First-principles data

At the HSE06 level, orthorhombic CaO3V (space group Pnma, No. 62) shows an average DOS within approximately ±0.4 eV of the Fermi level of 0.303 states/eV per atom.

At the LDA level, Co_{Ni} in Al8NiZr2 (space group P4/mmm, No. 123) (1 of 4 replaced) shows an average DOS within approximately ±0.4 eV of the Fermi level of 0.383 states/eV per atom.

At the GGA-PBEsol level, a neutral Ru-on-Nb antisite in Nb2RuIr9 (space group P4/mmm) (48-atom cell) shows an average DOS within approximately ±0.4 eV of the Fermi level of 0.769 states/eV per atom.

According to LDA, Ga2Sc3Zn (space group P4/mmm, No. 123) has an average DOS within approximately ±0.4 eV of the Fermi level of 0.605 states/eV per atom.